At the r2SCAN and r2SCAN+rVV10 level, GeSbF5 (P1) (remark: signs depend on the cell's orientation) shows a Pockels coefficient (r13) of -1.10 pm/V, a Pockels coefficient (r43) of 0.99 pm/V, a Pockels coefficient (r41) of 0.52 pm/V, a Pockels coefficient (r52) of -0.50 pm/V, a Pockels coefficient (r23) of 0.31 pm/V and a Pockels coefficient (r63) of -0.14 pm/V.

At the r²SCAN level, Sr2NdTaO6 (P21/c) shows a mean phonon frequency (Sr) of 130 cm-1, a mean phonon frequency (Nd) of 148 cm-1, a mean phonon frequency (Ta) of 174 cm-1 and a mean phonon frequency (O) of 383 cm-1.

At the HSE06 level, n-type conduction in intermetallic SmAuSn (P63mc) shows a Seebeck coefficient at 900 K (doping 1e+18 per cm³) of -15 μV/K, a Seebeck coefficient at 900 K (doping 1e+19 per cm³) of -16 μV/K, a Seebeck coefficient at 900 K (doping 1e+20 per cm³) of -23 μV/K and a Seebeck coefficient at 900 K (doping 1e+21 per cm³) of -55 μV/K.

At the r²SCAN level, TlAlMo2O8 (P-3m1) shows a volume of 16.5 Å³ per atom.